Simulation summary

| Formula | Space group | Method | Density of states within about 0.4 eV of the Fermi energy [states/eV per atom] |
|---|---|---|---|
| Ir4MgCd2Si | Amm2 | DFT (LDA) | 0.463 |